Calculated properties

a-InGaZnO₄ (low density, 5.53 g/cc), In atom (neighbours O at 2.05, 2.13, 2.16, 2.17 and 2.31 Å; nearest metal Ga at 3.10 Å; 2.26 Å from the defect) at an O vacancy (charge +2; the missing O was bonded to 2 In and 2 Ga; nearest metals In at 2.3 Å, Ga at 2.5 Å, In at 2.6 Å, Ga at 3.0 Å and Ga at 3.3 Å) by HSE06 on r2SCAN geometries (remark: such values missed their lab check, which had only other elements; a learned potential made the glass) -> ¹¹⁵In nuclear quadrupole coupling constant (C_Q) 285 MHz, ηQ 0.32